Simulation summary

trigonal Pd2Al3 (P-3m1), freestanding 0.8-nm-thick (10-10)-oriented thin film, 7-atomic-layer slab, Al termination on both surfaces, 300 K, current ∥ [1-210] by r2SCAN (remark: not checked against measurements) -> width-normalised ballistic conductance for a chemical potential shift of -0.2 eV 3.84 G₀/nm, width-normalised ballistic conductance for a chemical potential shift of -0.1 eV 4.18 G₀/nm, width-normalised ballistic conductance for a chemical potential shift of +0.1 eV 4.42 G₀/nm, width-normalised ballistic conductance for a chemical potential shift of +0.2 eV 5.51 G₀/nm
orthorhombic ZrSi2 (Cmcm), freestanding 4.71-nm-thick (010)-oriented thin film, 31 atomic layers thick, terminated on each side by Si 2.14 Å above the next Zr plane before relaxation, current in the [001] direction at 300 K by r2SCAN (remark: not checked against measurements) -> G_ball/W 22.5 G₀/nm, ballistic conductance per unit area 0.371 ×10¹⁵ S/m², ballistic G/A as a fraction of the bulk value 0.991, relative conductivity σ/σ_bulk (constant-τ approximation, same τ for both) 0.907
TaC (Fm-3m), free-standing 0.67 nm thick (100) film, 3 atomic layers, 300 K, current along [001] by PBEsol on rescaled r2SCAN geometries (remark: not checked against measurements) -> G_ball/W 7.74 G₀/nm, ballistic conductance per unit area 0.900 ×10¹⁵ S/m², ballistic G/A as a fraction of the bulk value 0.947, relative conductivity σ/σ_bulk (constant-τ approximation, same τ for both) 0.748
cubic Mo (Im-3m), freestanding 1.18-nm-thick (111)-oriented thin film, slab of 13 atomic layers, ordered N adlayer (5.8 atoms/nm²) on the top surface, 300 K, transport along [10-1] by r2SCAN (remark: not checked against measurements) -> width-normalised ballistic conductance for a chemical potential shift of -0.2 eV 8.22 G₀/nm, width-normalised ballistic conductance for a chemical potential shift of -0.1 eV 7.51 G₀/nm, width-normalised ballistic conductance for a chemical potential shift of +0.1 eV 5.25 G₀/nm, width-normalised ballistic conductance for a chemical potential shift of +0.2 eV 5.05 G₀/nm